Relaxed structures from a DFT study of a Ge vacancy near the interface of SiO2 on Si0.5Ge0.5(001) strained to Si

They can include metastable forms and reference structures, such as a clean host or a free molecule. Learned potentials proposed many of the starting structures, and made any amorphous part.

A periodic cell (Ge43H6O69Si89, charge +1, net moment 1 μB), relaxed in r2SCAN:
207
Lattice="10.8886 0 0 0 10.8886 0 0.5626 0.159 30.5215" pbc="T T T"
O 2.845 8.134 0.16
O 8.365 2.64 0.282
Si 4.397 4.114 0.639
Si 1.676 7.054 0.604
Si 3.927 9.291 0.629
Si 1.316 1.207 0.717
Si 7.269 1.513 0.784
Si 9.44 3.757 0.848
Si 7.503 7.319 0.774
Si 9.132 9.082 0.76
Si 2.801 5.37 1.874
Ge 5.616 8.199 1.945
Si 8.31 5.468 2.019
Ge 0.122 8.203 1.994
Si 2.806 10.841 2.019
Ge 5.705 2.76 2.08
Si 8.269 10.791 2.14
Ge 0.106 2.61 2.179
Ge 4.203 6.739 3.312
Ge 4.212 1.328 3.395
Si 1.537 4.058 3.395
Si 1.484 9.523 3.449
Si 7.011 4.136 3.486
Ge 9.693 6.767 3.474
Si 6.866 9.514 3.501
Ge 9.618 1.243 3.561
Si 2.88 2.735 4.793
Ge 5.548 5.415 4.847
Si 2.882 8.147 4.763
Si 8.264 8.165 4.848
Si 8.318 2.74 4.861
Ge 0.191 5.368 4.868
Ge 0.135 10.785 4.937
Ge 5.53 10.823 4.927
Ge 1.536 1.367 6.221
Ge 6.964 1.36 6.25
Si 4.191 4.059 6.236
Ge 1.602 6.79 6.249
Si 9.667 4.05 6.251
Ge 6.89 6.806 6.308
Si 4.142 9.422 6.304
Si 9.603 9.462 6.282
Ge 5.589 2.754 7.643
Si 8.311 5.4 7.612
Ge 0.155 8.148 7.64
Si 2.846 10.86 7.624
Ge 0.155 2.733 7.666
Si 2.912 5.389 7.671
Si 8.271 10.83 7.653
Ge 5.438 8.066 7.879
Ge 9.617 1.346 9.049
Ge 4.187 1.36 9.017
Si 1.555 4.081 9.048
Si 6.949 4.128 9.016
Ge 9.646 6.766 9.031
Si 1.538 9.511 9.007
Si 6.922 9.519 9.076
Ge 5.496 5.601 10.276
Si 2.897 2.76 10.436
Ge 11.049 5.396 10.441
Si 2.93 8.239 10.421
Si 8.316 8.184 10.398
Si 8.287 2.788 10.483
Ge 11.051 10.85 10.489
Ge 5.573 10.916 10.452
Ge 1.576 1.379 11.847
Si 4.232 4.162 11.772
Ge 1.602 6.793 11.784
Ge 6.964 6.833 11.804
Si 9.615 9.495 11.808
Si 4.194 9.593 11.845
Ge 6.922 1.429 11.876
Si 9.668 4.092 11.868
Si 2.93 5.433 13.236
Si 8.323 5.437 13.248
Ge 11.002 8.143 13.18
Ge 5.603 8.267 13.197
Si 8.234 10.824 13.17
Ge 11.072 2.747 13.257
Ge 5.571 2.862 13.325
Si 2.87 10.913 13.317
Ge 9.615 1.266 14.495
Si 1.481 9.46 14.549
Si 1.602 4.1 14.632
Ge 4.281 6.87 14.613
Si 7.024 4.179 14.729
Ge 9.648 6.799 14.715
Si 6.929 9.561 14.666
Ge 4.184 1.438 14.79
Si 8.383 2.682 15.948
Si 10.946 10.737 15.854
Si 2.824 8.189 15.962
Ge 11.132 5.408 16.063
Ge 5.826 5.737 16.117
Si 8.282 8.25 16.062
Si 3.026 3.018 16.206
Ge 5.627 10.924 16.154
O 1.087 0.907 16.56
Si 10.089 3.632 17.226
Si 3.996 9.63 17.35
Si 7.326 1.188 17.41
Si 4.242 4.618 17.354
Si 1.836 6.602 17.38
Si 9.448 9.765 17.364
Si 0.808 2.018 17.712
O 2.302 2.675 17.69
Ge 6.967 7.196 17.772
O 3.069 5.647 17.889
O 8.421 10.946 17.89
H 3.072 10.579 18.03
O 5.027 3.987 18.628
H 9.656 4.039 18.573
O 6.821 2.026 18.712
O 1.12 7.227 18.695
O 10.005 8.974 18.686
Si 5.362 8.58 18.887
O 11.217 1.219 19.032
Si 6.338 3.42 19.385
O 7.563 4.491 19.402
Si 10.653 7.684 19.443
O 9.615 6.427 19.457
Si 8.037 6.036 19.66
O 5.961 9.874 19.719
O 4.781 7.545 20.027
Si 10.943 1.253 20.628
O 5.874 3.126 20.885
O 11.072 8.151 20.929
O 9.355 1.201 21.001
O 0.701 2.625 21.147
O 7.775 6.325 21.246
Si 5.662 10.43 21.223
O 0.722 10.79 21.24
O 4.666 0.809 21.273
O 3.285 2.998 21.504
Si 4.59 7.682 21.642
Si 4.736 2.361 21.739
O 7.059 10.92 21.839
O 1.612 4.987 21.904
Si 10.953 9.452 21.886
O 3.067 7.279 21.997
O 4.959 9.214 22.041
Si 8.616 0.267 22.117
Si 1.805 3.368 22.057
O 9.369 9.722 22.118
O 5.551 6.686 22.463
Si 7.043 6.114 22.688
Si 2.355 6.088 22.831
O 7.006 4.557 23.149
O 5.231 2.532 23.272
O 0.793 9.175 23.289
O 8.761 0.954 23.563
O 1.537 2.83 23.553
O 3.495 5.255 23.626
O 1.367 6.709 23.939
O 7.739 6.968 23.874
Si 6.226 3.5 24.113
H 1.982 3.233 24.306
Si 0.685 8.074 24.465
O 10.045 7.747 24.787
Si 8.106 1.198 25.013
O 7.228 2.558 24.957
O 5.356 4.357 25.179
Si 3.934 5.112 25.165
Si 8.605 7.214 25.22
O 7.198 10.795 25.435
O 2.761 4.192 25.82
O 1.391 8.636 25.788
O 4.052 6.56 25.857
O 9.332 1.42 26.044
O 8.738 5.804 26.027
O 7.967 8.354 26.188
O 5.446 8.818 26.229
Si 6.893 9.544 26.431
H 2.843 10.614 26.416
O 0.778 2.664 26.673
Si 4.554 7.654 26.94
Si 2.161 9.436 26.96
Si 2.054 3.547 27.122
Si 10.173 2.22 27.159
O 9.381 3.6 27.504
Si 8.987 5.178 27.5
O 3.262 8.395 27.582
O 3.143 2.606 27.854
O 5.306 4.151 27.938
O 6.931 10.159 27.94
O 1.643 4.756 28.106
O 5.42 6.834 28.053
O 1.095 9.93 28.083
O 10.201 6.024 28.2
O 5.407 1.445 28.265
O 7.622 5.35 28.347
O 10.367 1.178 28.398
Si 4.592 2.814 28.529
Si 6.038 5.444 28.613
Si 6.168 0.215 29.006
Si 0.591 5.514 29.062
Si 11.024 10.748 29.09
O 9.908 9.734 29.71
O 1.401 6.705 29.803
O 5.095 10.197 29.826
H 7.773 7.234 29.867
O 7.245 0.888 30.005
O 4.443 3.107 30.122
O 10.908 4.452 30.131
H 2.459 2.258 30.239
O 5.777 5.36 30.224
O 0.951 0.3 30.416

A periodic cell (Ge43H6O69Si89, charge +2), relaxed in r2SCAN:
207
Lattice="10.8886 0 0 0 10.8886 0 0.5626 0.159 30.5215" pbc="T T T"
O 2.844 8.166 0.176
O 8.379 2.662 0.309
Si 4.412 4.139 0.621
Si 1.681 7.074 0.598
Si 3.944 9.309 0.629
Si 1.334 1.211 0.709
Si 7.281 1.528 0.781
Si 7.534 7.317 0.789
Si 9.143 9.098 0.756
Si 9.463 3.775 0.859
Si 2.817 5.394 1.879
Ge 5.632 8.193 1.945
Ge 0.127 8.221 2.004
Si 2.825 10.859 2.04
Ge 5.714 2.791 2.08
Si 8.354 5.483 2.068
Si 8.283 10.803 2.148
Ge 0.139 2.62 2.188
Ge 4.214 6.753 3.319
Ge 4.223 1.375 3.393
Si 1.56 4.082 3.4
Si 1.495 9.529 3.449
Si 7.022 4.156 3.494
Ge 9.732 6.792 3.524
Si 6.873 9.521 3.49
Ge 9.635 1.263 3.552
Si 2.892 2.776 4.83
Si 2.887 8.153 4.786
Si 8.334 2.755 4.872
Ge 0.254 5.392 4.929
Ge 5.567 5.443 4.871
Si 8.258 8.175 4.88
Ge 0.146 10.798 4.942
Ge 5.545 10.854 4.905
Ge 6.997 1.341 6.237
Ge 1.523 1.404 6.217
Si 4.239 4.073 6.269
Si 9.662 4.09 6.256
Si 4.124 9.506 6.255
Si 9.629 9.46 6.283
Ge 1.728 6.76 6.355
Ge 6.833 6.875 6.36
Ge 5.621 2.714 7.638
Si 8.278 5.425 7.631
Si 2.822 10.894 7.622
Ge 0.152 2.771 7.678
Ge 0.185 8.133 7.652
Si 8.295 10.822 7.663
Si 3.146 5.42 7.877
Ge 5.282 8.155 7.898
Ge 4.181 1.364 9.015
Si 6.95 4.093 9.023
Ge 9.645 6.768 9.026
Si 1.531 9.533 9.013
Si 6.899 9.519 9.048
Ge 9.625 1.356 9.055
Si 1.588 4.095 9.056
Ge 5.324 5.442 10.194
Si 3.009 8.258 10.329
Si 8.263 8.157 10.388
Si 2.86 2.714 10.463
Si 8.294 2.778 10.486
Ge 11.06 5.399 10.454
Ge 11.016 10.828 10.486
Ge 5.573 10.923 10.453
Ge 1.655 6.806 11.733
Ge 6.843 6.785 11.709
Si 4.198 4.076 11.814
Si 9.584 9.46 11.798
Si 4.184 9.604 11.833
Ge 1.528 1.343 11.854
Ge 6.929 1.419 11.877
Si 9.656 4.094 11.865
Ge 11.011 8.119 13.146
Si 2.92 5.42 13.23
Si 8.255 5.43 13.201
Ge 5.569 8.243 13.172
Si 8.223 10.801 13.168
Ge 11.05 2.737 13.265
Ge 5.563 2.819 13.349
Si 2.844 10.892 13.317
Ge 9.592 1.253 14.495
Si 1.459 9.439 14.544
Si 1.583 4.095 14.623
Ge 4.262 6.856 14.609
Si 6.91 9.531 14.645
Si 7.004 4.17 14.728
Ge 9.617 6.783 14.666
Ge 4.164 1.406 14.791
Si 8.361 2.67 15.947
Si 10.929 10.724 15.851
Ge 11.094 5.397 16.043
Si 2.805 8.172 15.958
Si 8.269 8.232 16.044
Ge 5.809 5.732 16.116
Ge 5.605 10.888 16.149
Si 3.013 3.005 16.199
O 1.071 0.897 16.547
Si 10.07 3.619 17.219
Si 7.3 1.173 17.403
Si 4.224 4.608 17.354
Si 1.807 6.589 17.367
Si 3.976 9.605 17.353
Si 9.428 9.751 17.358
Si 0.792 2.006 17.705
O 2.286 2.665 17.678
Ge 6.961 7.182 17.768
O 3.033 5.623 17.869
O 8.399 10.932 17.874
H 3.055 10.566 18.021
O 5.011 3.983 18.625
H 9.641 4.031 18.565
O 6.792 2.015 18.698
O 1.097 7.218 18.679
O 9.979 8.957 18.677
Si 5.354 8.569 18.892
O 11.2 1.209 19.021
Si 6.32 3.409 19.383
O 7.548 4.477 19.391
Si 10.636 7.673 19.441
O 9.603 6.412 19.452
Si 8.027 6.018 19.66
O 5.948 9.87 19.711
O 4.784 7.527 20.026
Si 10.939 1.246 20.623
O 5.862 3.117 20.882
O 11.062 8.147 20.92
O 9.352 1.194 20.996
O 0.702 2.619 21.13
O 7.762 6.316 21.239
Si 5.658 10.422 21.222
O 0.722 10.783 21.228
O 4.664 0.801 21.276
O 3.28 2.988 21.518
Si 4.585 7.67 21.642
Si 4.731 2.351 21.746
O 7.06 10.905 21.83
O 1.606 4.981 21.9
Si 10.954 9.449 21.882
O 3.061 7.27 21.988
O 4.956 9.203 22.034
Si 8.614 0.262 22.116
Si 1.796 3.361 22.056
O 9.373 9.721 22.125
O 5.545 6.676 22.467
Si 7.038 6.107 22.687
Si 2.349 6.081 22.826
O 7.009 4.55 23.146
O 5.238 2.523 23.275
O 0.804 9.17 23.279
O 8.754 0.961 23.558
O 1.511 2.826 23.551
O 3.49 5.25 23.622
O 1.365 6.705 23.938
O 7.736 6.965 23.871
Si 6.229 3.498 24.113
H 1.964 3.224 24.301
Si 0.686 8.073 24.458
O 10.042 7.757 24.774
Si 8.112 1.206 25.012
O 7.231 2.563 24.968
O 5.358 4.359 25.176
Si 3.938 5.118 25.157
Si 8.607 7.217 25.211
O 7.21 10.802 25.443
O 2.767 4.207 25.828
O 4.063 6.57 25.845
O 1.385 8.632 25.788
O 9.343 1.43 26.042
O 8.751 5.809 26.022
O 7.967 8.351 26.188
O 5.449 8.836 26.229
Si 6.901 9.548 26.428
H 2.842 10.616 26.398
O 0.789 2.672 26.681
Si 4.558 7.665 26.928
Si 2.163 9.439 26.948
Si 2.065 3.556 27.124
Si 10.181 2.229 27.156
O 9.391 3.608 27.513
Si 8.999 5.188 27.493
O 3.266 8.401 27.577
O 3.157 2.613 27.856
O 5.322 4.163 27.937
O 6.943 10.161 27.945
O 5.427 6.849 28.045
O 1.659 4.756 28.125
O 1.109 9.939 28.084
O 10.214 6.033 28.198
O 5.427 1.459 28.272
O 7.637 5.368 28.347
O 10.373 1.188 28.402
Si 4.607 2.827 28.523
Si 6.052 5.462 28.598
Si 6.188 0.227 29.001
Si 0.603 5.529 29.058
Si 11.036 10.759 29.083
O 9.922 9.742 29.712
O 1.412 6.724 29.802
O 5.114 10.219 29.838
H 7.828 7.188 29.887
O 7.266 0.899 30.007
O 4.454 3.127 30.12
O 10.918 4.483 30.148
H 2.488 2.256 30.233
O 5.79 5.385 30.217
O 0.957 0.31 30.421

A periodic cell (Ge43H6O69Si89, charge +2), relaxed in r2SCAN:
207
Lattice="10.8886 0 0 0 10.8886 0 0.5626 0.159 30.5215" pbc="T T T"
O 2.882 8.165 0.161
O 8.396 2.677 0.278
Si 4.414 4.143 0.627
Si 1.709 7.085 0.584
Si 3.955 9.328 0.631
Si 1.327 1.24 0.716
Si 7.3 1.544 0.764
Si 9.466 3.792 0.849
Si 7.519 7.354 0.788
Si 9.157 9.111 0.761
Si 2.819 5.399 1.877
Si 8.334 5.5 2.024
Ge 0.16 8.232 1.974
Ge 5.637 8.246 1.965
Si 2.828 10.881 2.019
Ge 5.737 2.798 2.057
Si 8.297 10.832 2.134
Ge 0.124 2.642 2.194
Ge 4.226 6.769 3.308
Ge 4.236 1.39 3.374
Si 1.554 4.088 3.409
Ge 9.747 6.801 3.45
Si 1.507 9.554 3.436
Si 7.03 4.163 3.48
Si 6.899 9.576 3.508
Ge 9.636 1.277 3.572
Si 2.911 2.769 4.807
Ge 5.573 5.444 4.843
Si 2.904 8.178 4.757
Si 8.329 8.204 4.803
Ge 5.552 0.031 4.917
Si 8.336 2.783 4.877
Ge 0.206 5.402 4.889
Ge 0.164 10.813 4.937
Ge 1.565 1.384 6.226
Ge 1.614 6.831 6.247
Ge 6.993 6.836 6.221
Si 4.168 9.509 6.239
Ge 6.983 1.441 6.298
Si 4.212 4.102 6.25
Si 9.681 4.071 6.278
Si 9.628 9.5 6.275
Si 8.311 5.434 7.641
Ge 0.174 8.183 7.643
Si 2.864 10.864 7.642
Ge 0.179 2.744 7.677
Ge 5.604 2.865 7.743
Si 2.93 5.425 7.705
Ge 5.592 8.186 7.668
Si 8.302 10.877 7.661
Ge 4.215 1.365 9.024
Ge 9.679 6.778 9.026
Si 1.542 9.52 9.033
Ge 9.637 1.371 9.059
Si 1.556 4.092 9.064
Si 6.959 9.547 9.051
Si 6.981 4.24 9.158
Ge 4.327 6.739 9.166
Si 2.892 2.742 10.433
Si 8.252 8.104 10.366
Si 8.287 2.787 10.504
Ge 11.031 5.376 10.46
Si 2.888 8.177 10.478
Ge 11.016 10.814 10.483
Ge 5.558 10.876 10.456
Ge 6.867 6.587 11.635
Ge 1.524 6.784 11.843
Si 9.556 9.433 11.805
Ge 1.56 1.328 11.875
Ge 6.916 1.39 11.869
Si 9.679 4.049 11.896
Si 4.178 9.555 11.863
Si 4.094 3.967 12.035
Ge 5.589 8.122 13.098
Si 8.277 5.369 13.223
Ge 10.937 8.108 13.205
Si 8.214 10.778 13.16
Ge 11.069 2.701 13.279
Si 2.885 5.471 13.295
Si 2.868 10.861 13.332
Ge 5.601 2.768 13.403
Ge 9.592 1.215 14.501
Si 1.446 9.423 14.555
Si 6.922 9.457 14.611
Si 1.588 4.045 14.659
Ge 9.59 6.765 14.712
Ge 4.29 6.854 14.653
Ge 4.152 1.353 14.838
Si 7.022 4.146 14.771
Si 10.931 10.702 15.866
Si 8.383 2.639 15.96
Si 2.804 8.169 15.968
Ge 11.097 5.376 16.058
Si 8.252 8.204 16.073
Ge 5.632 10.822 16.13
Si 3.03 2.977 16.233
Ge 5.82 5.705 16.152
O 1.074 0.879 16.556
Si 10.087 3.589 17.237
Si 7.311 1.142 17.401
Si 4.229 4.586 17.378
Si 1.812 6.575 17.376
Si 3.978 9.598 17.361
Si 9.431 9.728 17.371
Si 0.805 1.976 17.726
O 2.301 2.627 17.708
Ge 6.952 7.171 17.803
O 3.036 5.608 17.875
O 8.402 10.906 17.894
H 3.075 10.586 18.013
H 9.656 4.013 18.578
O 6.77 1.994 18.675
O 5.006 3.975 18.663
O 1.098 7.2 18.687
O 9.975 8.927 18.685
Si 5.343 8.556 18.91
O 11.206 1.174 19.033
Si 6.323 3.382 19.392
O 7.555 4.448 19.396
O 9.607 6.382 19.457
Si 10.635 7.647 19.453
Si 8.031 5.991 19.674
O 5.936 9.856 19.727
O 4.754 7.52 20.036
Si 10.947 1.22 20.637
O 5.886 3.069 20.892
O 11.056 8.123 20.931
O 9.359 1.172 21.001
O 0.717 2.593 21.136
O 7.767 6.296 21.249
Si 5.657 10.402 21.244
O 0.728 10.756 21.239
O 4.658 0.776 21.305
O 3.295 2.982 21.508
Si 4.575 7.653 21.657
Si 4.737 2.331 21.759
O 7.065 10.887 21.837
O 1.606 4.959 21.911
Si 10.957 9.425 21.897
O 3.051 7.257 22.007
Si 8.619 0.246 22.127
Si 1.81 3.34 22.06
O 4.962 9.179 22.055
O 9.377 9.704 22.141
O 5.541 6.648 22.459
Si 7.035 6.089 22.695
Si 2.345 6.06 22.841
O 7.012 4.53 23.144
O 5.233 2.514 23.289
O 0.813 9.143 23.289
O 8.76 0.957 23.561
O 1.542 2.793 23.552
O 3.496 5.235 23.626
O 7.719 6.949 23.882
O 1.361 6.677 23.955
Si 6.23 3.488 24.122
H 1.988 3.194 24.305
Si 0.681 8.049 24.47
O 10.03 7.739 24.759
Si 8.12 1.201 25.017
O 7.234 2.554 24.973
O 5.369 4.36 25.18
Si 3.945 5.111 25.164
Si 8.6 7.206 25.217
O 7.219 10.794 25.437
O 2.778 4.193 25.827
O 4.064 6.567 25.843
O 1.365 8.606 25.807
O 9.35 1.432 26.042
O 8.75 5.803 26.032
O 7.969 8.347 26.19
O 5.453 8.834 26.221
Si 6.904 9.545 26.428
H 2.828 10.6 26.367
O 0.792 2.675 26.681
Si 4.562 7.665 26.924
Si 2.158 9.431 26.946
Si 2.07 3.555 27.127
Si 10.186 2.232 27.159
O 9.395 3.609 27.519
Si 9.001 5.188 27.507
O 3.27 8.402 27.571
O 3.157 2.615 27.867
O 5.322 4.169 27.939
O 6.946 10.164 27.938
O 5.435 6.852 28.038
O 1.664 4.769 28.109
O 1.118 9.945 28.086
O 10.217 6.035 28.207
O 5.436 1.467 28.265
O 10.378 1.191 28.401
O 7.64 5.369 28.361
Si 4.612 2.83 28.528
Si 6.053 5.467 28.604
Si 6.2 0.237 28.997
Si 0.618 5.539 29.057
Si 11.046 10.767 29.086
O 9.932 9.753 29.715
O 1.436 6.735 29.788
O 5.129 10.234 29.838
H 7.774 7.265 29.885
O 7.286 0.909 29.99
O 4.464 3.125 30.125
O 10.951 4.492 30.154
O 5.779 5.397 30.218
H 2.465 2.309 30.251
O 0.972 0.328 30.415

A periodic cell (Ge43H6O69Si89, charge +3, net moment 1 μB), relaxed in r2SCAN:
207
Lattice="10.8886 0 0 0 10.8886 0 0.5626 0.159 30.5215" pbc="T T T"
O 2.843 8.167 0.165
O 8.379 2.656 0.286
Si 4.403 4.12 0.598
Si 1.681 7.074 0.567
Si 3.938 9.319 0.604
Si 1.317 1.225 0.673
Si 7.284 1.519 0.745
Si 7.507 7.319 0.742
Si 9.127 9.088 0.716
Si 9.463 3.774 0.824
Si 2.814 5.387 1.861
Ge 5.624 8.205 1.922
Si 8.331 5.481 2.01
Ge 0.116 8.223 1.972
Si 2.815 10.882 2.001
Ge 5.709 2.76 2.057
Si 8.285 10.798 2.131
Ge 0.13 2.624 2.17
Ge 4.209 6.757 3.282
Ge 4.219 1.358 3.388
Si 1.554 4.08 3.38
Si 7.032 4.127 3.444
Si 1.48 9.556 3.401
Ge 9.631 1.263 3.535
Ge 9.709 6.789 3.46
Si 6.87 9.521 3.473
Si 2.869 8.177 4.716
Si 2.886 2.767 4.808
Ge 5.578 5.421 4.796
Si 8.276 8.183 4.833
Si 8.328 2.742 4.862
Ge 0.203 5.376 4.865
Ge 0.14 10.803 4.932
Ge 5.54 10.836 4.908
Ge 1.545 1.385 6.218
Ge 6.969 1.357 6.244
Si 4.237 4.102 6.225
Si 9.678 4.064 6.247
Ge 1.608 6.837 6.224
Si 4.117 9.449 6.248
Ge 6.912 6.797 6.26
Si 9.599 9.481 6.274
Ge 5.596 2.755 7.644
Si 8.315 5.407 7.611
Si 3.03 5.537 7.638
Ge 0.149 8.162 7.641
Si 2.846 10.864 7.624
Ge 0.192 2.775 7.67
Ge 5.342 7.976 7.74
Si 8.245 10.81 7.666
Ge 4.184 1.366 9.009
Ge 9.625 1.354 9.05
Si 6.97 4.113 9.022
Si 1.634 4.165 9.033
Ge 9.647 6.769 9.025
Si 6.843 9.44 9.043
Si 1.526 9.526 9.019
Si 2.895 2.764 10.437
Ge 11.053 5.398 10.44
Ge 5.574 5.468 10.419
Si 8.29 8.171 10.387
Ge 5.557 10.893 10.438
Si 8.298 2.771 10.495
Si 2.836 8.283 10.511
Ge 11.035 10.859 10.501
Si 4.21 4.111 11.834
Ge 1.573 6.774 11.827
Ge 6.979 6.846 11.846
Si 9.594 9.491 11.803
Ge 1.564 1.385 11.85
Ge 6.918 1.406 11.867
Si 9.672 4.086 11.871
Si 4.191 9.599 11.867
Ge 10.97 8.144 13.199
Ge 5.586 8.261 13.222
Si 8.223 10.813 13.177
Ge 11.069 2.745 13.276
Si 2.923 5.426 13.268
Si 8.331 5.42 13.27
Si 2.854 10.917 13.329
Ge 5.579 2.821 13.354
Ge 9.6 1.262 14.499
Ge 4.271 6.862 14.638
Si 1.468 9.455 14.555
Si 1.594 4.097 14.657
Si 7.023 4.165 14.747
Ge 9.638 6.791 14.743
Si 6.922 9.555 14.682
Ge 4.181 1.418 14.813
Si 10.936 10.737 15.86
Si 8.383 2.673 15.968
Si 2.813 8.188 15.973
Ge 11.12 5.4 16.088
Ge 5.829 5.735 16.127
Si 8.269 8.237 16.074
Si 3.024 3.005 16.222
Ge 5.618 10.907 16.176
O 1.075 0.92 16.543
Si 10.087 3.622 17.253
Si 7.317 1.182 17.428
Si 4.241 4.614 17.381
Si 1.828 6.603 17.399
Si 3.979 9.625 17.366
Si 9.441 9.757 17.387
Si 0.808 2.005 17.729
O 2.305 2.662 17.7
Ge 6.964 7.186 17.799
O 3.058 5.637 17.886
O 8.412 10.938 17.893
H 3.053 10.585 18.026
O 5.033 3.99 18.642
H 9.643 4.03 18.594
O 6.814 2.026 18.717
O 1.118 7.23 18.707
O 10.005 8.966 18.695
Si 5.35 8.581 18.906
O 11.214 1.183 19.024
Si 6.339 3.415 19.41
O 7.565 4.486 19.408
O 9.617 6.423 19.457
Si 10.654 7.682 19.468
Si 8.047 6.023 19.685
O 5.948 9.88 19.716
O 4.773 7.535 20.026
Si 10.951 1.241 20.631
O 5.875 3.118 20.901
O 11.071 8.152 20.947
O 9.363 1.19 20.993
O 0.713 2.625 21.108
Si 5.664 10.426 21.235
O 0.737 10.786 21.247
O 4.67 0.804 21.289
O 7.78 6.326 21.256
O 3.288 2.995 21.509
Si 4.583 7.672 21.648
Si 4.734 2.354 21.759
O 7.071 10.904 21.831
O 1.609 4.985 21.89
Si 10.968 9.456 21.909
Si 1.801 3.365 22.044
O 3.058 7.277 21.991
O 4.965 9.201 22.04
Si 8.623 0.268 22.122
O 9.386 9.728 22.146
O 5.545 6.666 22.453
Si 7.036 6.107 22.695
Si 2.35 6.081 22.823
O 7.015 4.548 23.147
O 5.232 2.53 23.289
O 0.819 9.173 23.304
O 1.511 2.822 23.534
O 8.755 0.982 23.555
O 3.497 5.25 23.611
O 1.369 6.697 23.941
O 7.716 6.971 23.881
Si 6.231 3.503 24.12
H 1.969 3.21 24.287
Si 0.687 8.061 24.468
O 10.039 7.741 24.758
Si 8.107 1.207 25.009
O 7.228 2.566 24.979
Si 3.938 5.118 25.148
O 5.366 4.376 25.178
Si 8.605 7.214 25.209
O 7.206 10.796 25.423
O 2.772 4.19 25.805
O 4.044 6.566 25.848
O 1.369 8.603 25.814
O 9.333 1.417 26.047
O 8.744 5.804 26.019
O 7.979 8.352 26.189
O 5.455 8.821 26.208
Si 6.902 9.541 26.407
H 2.829 10.607 26.366
O 0.782 2.668 26.66
Si 4.558 7.662 26.918
Si 2.165 9.434 26.942
Si 10.179 2.227 27.145
Si 2.06 3.549 27.098
O 9.392 3.605 27.511
Si 8.991 5.181 27.486
O 3.278 8.412 27.578
O 3.143 2.605 27.845
O 5.307 4.16 27.929
O 6.938 10.154 27.925
O 5.425 6.846 28.041
O 1.656 4.759 28.09
O 1.127 9.946 28.092
O 10.2 6.03 28.201
O 5.425 1.459 28.253
O 7.63 5.353 28.345
O 10.381 1.196 28.4
Si 4.595 2.82 28.503
Si 6.045 5.455 28.585
Si 6.185 0.224 28.972
Si 0.604 5.523 29.031
Si 11.035 10.76 29.07
O 9.91 9.741 29.682
O 1.414 6.719 29.779
H 7.783 7.211 29.84
O 5.11 10.224 29.818
O 7.27 0.886 29.98
O 4.439 3.108 30.107
O 10.943 4.469 30.13
H 2.431 2.272 30.177
O 5.784 5.371 30.209
O 0.93 0.3 30.432
